Computed values

AlGa3As4 (Cm)
functional: LDA
energy of formation: -0.34 eV/atom

SrTiO3 (P63/mmc), neutral O vacancy (6-fold site), 30-atom cell, from the pure elements
functional: PBEsol
defect formation energy: 4.91 eV

InAlS3 (Cm)
functional: PBEsol+D3(BJ)
theoretical band gap: 0.99 eV

wurtzite Si0.5Ge0.5 (P6_3mc, #186)
functional: r2SCAN
theoretical smallest direct gap: 0.779 eV

orthorhombic NiGe(100) surface, 10.6-Å-thick slab
functional: PBE
density of states within about 0.2 eV of the Fermi level: 0.439 states/eV per atom

ordered GaAl0.5In0.5O3 (Cm, #8)
functional: PBE0
theoretical band gap: 4.56 eV

BiNaF4(11-20) surface (R-3m, #166), 4.1-Å-thick slab
functional: PBE
electron affinity: 2.48 eV

ordered Hf0.5Zr0.5N(11-20) surface (P-6m2, #187), 4.7-Å-thick slab
functional: LDA
work function: 3.90 eV

GaAs, (110) film, ~8 Å thick, outermost As replaced by Sb
functional: LDA
ionization energy: 4.69 eV

LaSi2NbO8 (I-4m2, #119)
functional: HSE06@PBE
theoretical smallest direct gap: 4.479 eV

ordered Hf0.5Ti0.5MoC2 (C2/m, #12)
functional: r2SCAN
remark: doubtful: it includes the strain energy of another functional's geometry
energy of formation: -0.57 eV/atom

MgHgS2 (R3m), (11-20) surface, 8.3 Å film
functional: PET-OMat-S (machine-learned potential)
surface energy: 0.34 J/m2

scrutinyite (PbO2), neutral H in an interstitial position (H_i), supercell size: 24 atoms, chemical potential limit: Pb-rich
functional: r2SCAN
defect formation energy: -1.28 eV

HfZrO4 (Pmmn), (100) surface, 5.4 Å film
functional: PBEsol
mean distance to the nearest neighbour: 2.067 Å
distance between the film's outermost nuclei: 3.784 Å
shortest distance between two atoms: 2.023 Å

CuPbSrO3(100) surface (Imm2, #44), 5.3-Å-thick slab
functional: PBEsol
mean distance to the nearest neighbour: 2.071 Å
distance between the film's outermost nuclei: 3.486 Å
shortest distance between two atoms: 1.941 Å

rock-salt NbC (Fm-3m), (110) surface, 6.3 Å film
functional: PBEsol
mean distance to the nearest neighbour: 2.114 Å
distance between the film's outermost nuclei: 4.682 Å
shortest distance between two atoms: 2.069 Å